DFT results

- ordered CdAl₀.₅In₁.₅O₄ (space group R-3m, No. 166): DFT (LDA) volume 12.7 Å³ per atom
- C₂HfSi (space group R3m, No. 160), Hᵢ (q = 0) center, 28-atom host supercell, chemical potentials taken from the elemental phases: WC (remark: doubtful: it includes the strain energy of another functional's geometry) formation energy 0.64 eV